1. Hacac* → acac* + H* on the Ru(0001) surface, Hacac: acetylacetone (enol), acac: acetylacetonate: harmonic transition-state theory on RPBE//rev-vdW-DF2 log10 of the backward rate constant in s⁻¹ (300 °C, per site at unit coverages) 3.7, log10 of the reaction probability per collision from the gas (300 °C) -12.4
2. the intermediate in the aqueous oxidation of the Si-Ge bond of Si(GeH3)(OH)2-GeH3 (a cluster model of SiGe) by H2O2 with HCl, 3 further explicit waters, etchant at 1 mol/L, its parts already together, multistep oxidation; at this point: adduct: ωB97M-V/SMD//B3LYP-D4 Si-Ge Wiberg bond order (bond to the leaving group) 0.90, intrinsic atomic orbital charge on the central Si 1.11 e, intrinsic atomic orbital charge on the leaving Ge 0.18 e
3. gas-phase reaction SiH2(C2H4) → SiH2 + C2H4: a collision-limit estimate on CCSD(T)//PBE0-D3(BJ) (remark: not checked against measurements) log10 of an upper bound on the high-pressure rate constant in s⁻¹ (200 °C) -2.0, log10 of an upper bound on the high-pressure rate constant in s⁻¹ (300 °C) 1.5, log10 of an upper bound on the high-pressure rate constant in s⁻¹ (400 °C) 3.9
4. a free-standing (010) film of 6 cation layers cut from polar orthorhombic (Pmn21) HfO2, indexed on a 3.4 × 5.1 × 3.8 Å cell, bare: r2SCAN+rVV10 (remark: not checked against measurements) surface energy (mean of both faces) 1.31 J/m2, energy relative to the bulk monoclinic (P21/c) phase 462.3 meV per cation, energy of the crystal that it was cut from relative to the bulk monoclinic (P21/c) phase 109.9 meV per cation, magnitude of the difference between its faces' vacuum levels 0.00 eV
5. Lu-doped InGaZnO4 (R3m, 6.25% of Zn sites, 7.7×10²⁰ cm⁻³), layered Ga/Zn ordering, periodically repeated neutral impurities, r2SCAN lattice of the pure host crystal, spin-orbit coupling not included: LAK on r2SCAN geometries (remark: the same calculation in HSE06 missed its lab check) rise of the absorption edge (undoped host with as many electrons in rigid bands) 0.979 eV, optical effective mass (undoped host with as many electrons in rigid bands) 0.394 m_e, unscreened plasma energy (undoped host with as many electrons in rigid bands) 1.64 eV
6. interstitial F in amorphous In-Zn oxide (In:Zn = 1:2), at a site where it rests at charge -1 as a fluoride ion, with F bonded to In at 2.23 Å, Zn at 2.32 Å, In at 2.53 Å, In at 2.56 Å, Fermi level at the conduction band minimum, against ½F2: DD-PBE0 (remark: a learned potential made the glass; not checked against measurements; one site in one model) formation energy (charge -1) -3.24 eV
7. fcc Cu symmetric tilt Σ5 (210)/[001] GB with Ge solute, solute coverage of one atom per 0.86 nm²: RPBE (remark: only its sign in r2SCAN was checked against measurements) Rice-Wang change in the work of separation per solute atom (negative if embrittling) (solute left where the cleavage finds it) -0.37 eV
8. single-silanol-terminated (101) surface of α-cristobalite SiO2 with a hydroxyl density of 4.9 nm⁻², etch step (*O)HfF3 + HF(g) → *OH + HfF4(g) (HF breaking the last Hf-O back bond; once the site has reacted with 2 HF; Hf in place of the reacting Si atom; the site also has a dative bond to *OH), 1.63 nm² slab model: transition-state theory on HSE06-D3(BJ)//r2SCAN+rVV10 (remark: r2SCAN+rVV10 missed its lab check on barriers; the products lie above the transition state; the reference surface relaxed to a lower form) log10 of the rate of crossing the barrier in s⁻¹ (from the gas at 1 Torr, per free site, 250 °C) 1.1, log10 of the rate of crossing the barrier in s⁻¹ (from the gas at 1 Torr, per free site, 600 °C) 1.3, log10 of the rate constant of crossing the barrier in s⁻¹ (from the adsorbed state, 25 °C) -0.3, log10 of the rate constant of crossing the barrier in s⁻¹ (from the adsorbed state, 250 °C) 4.8, log10 of the rate constant of crossing the barrier in s⁻¹ (from the adsorbed state, 600 °C) 7.4
9. clean bixbyite Y2O3(111), reaction Y* + Ga(CH3)3(g) → [1 Ga in Y's place]* + Y(CH3)3(g) at a top Y atom (originally bonded to 5 O), A = 1.94 nm² per surface cell: RPBE//r2SCAN+rVV10 (remark: not checked against measurements) reaction energy of the conversion 5.33 eV
10. an O vacancy with added H near the interface of amorphous Al2O3 on amorphous SiO2, 0.6 Å into the amorphous Al2O3 from interface 1: HSE06 hybrid DFT (remark: one site in one model) net spin moment (charge state 0) 1 μB, length of the H atom's shortest bond, to Si (charge state 0) 1.505 Å, intrinsic atomic orbital (IAO) charge of the H atom (charge state 0) -0.17 e, largest Hirshfeld spin of one atom, on Al (charge state 0) 0.34 μB
11. c-Si, substitutional Sb dopant paired with interstitial H, charge state 0: r2SCAN meta-GGA (remark: such values missed their lab check; one k-point can split like atoms by about 0.3 eV; the frozen core may make Si's shifts 10 to 20% too large) initial-state Si 2p binding-energy shift from the perfect crystal (one atom 4.6 Å from the defect's centre) 0.04 eV, initial-state Si 2p binding-energy shift from the perfect crystal (one atom 5.9 Å from the defect's centre) -0.14 eV
12. amorphous In-Ga-Zn oxide (In:Ga:Zn = 1:2:1), In atom (neighbours O at 2.11, 2.12, 2.16, 2.16 and 2.21 Å; nearest metal Zn at 3.12 Å; 3.65 Å from the defect) at an O vacancy holding one H (charge 0; as H on metal; the missing O was bonded to 3 In and 1 Ga; nearest metals Ga at 2.2 Å, In at 2.4 Å, In at 2.5 Å, In at 2.6 Å and Zn at 3.1 Å): r2SCAN meta-GGA (remark: not checked against measurements; a learned potential made the glass; it may ionize in a larger cell; this method's Ga and In couplings were 30 to 70% too small in two measured radicals; the isotropic part lacks core polarization; this form is never the stable one in HSE06) isotropic ¹¹⁵In hyperfine coupling 91.3 MHz, principal ¹¹⁵In hyperfine value (smallest in size) 90.5 MHz, principal ¹¹⁵In hyperfine value (middle in size) 91.0 MHz, principal ¹¹⁵In hyperfine value (largest in size) 92.4 MHz
13. NbN [Fm-3m], tensile loading in the [100] direction, uniaxial stress state: DFT (PBEsol) (remark: the same calculation in r2SCAN missed its lab check; in r2SCAN the structure is unstable, or nearly so, even before it's strained; earlier instabilities weren't tested) ideal tensile strength (first peak of the true stress) 31.9 GPa
14. substitutional defect Sc_W in an unsupported 2H-WS2 sheet one monolayer thick: rev-vdW-DF2 (remark: such values missed their lab check) transition level above valence band (-1/-2) 1.91 eV, transition level below conduction band (-1/-2) -0.04 eV, transition level relative to the vacuum level (-1/-2) -4.02 eV
15. CH3NH2* → CH3NH* + H* on C49 TiSi2(021) (Si-terminated, a < c < b setting): RPBE//rev-vdW-DF2 (remark: not checked against measurements) reaction energy (each species adsorbed separately) -0.59 eV
16. AlN(0001), with NH2 on three in four of the top Al atoms and NH3 on the rest, bis(tert-butylimido)bis(dimethylamido)molybdenum adsorbed, 1.00 nm² cell: transition-state theory on rev-vdW-DF2//r2SCAN+rVV10 (remark: not checked against measurements; crowded by its periodic images; the polar slab has an unscreened field) Arrhenius activation energy of molecular desorption (250 °C) 0.76 eV, log10 of the rate constant of molecular desorption in s⁻¹ (150 °C) 9.7, log10 of the rate constant of molecular desorption in s⁻¹ (250 °C) 11.5, log10 of the rate constant of molecular desorption in s⁻¹ (350 °C) 12.7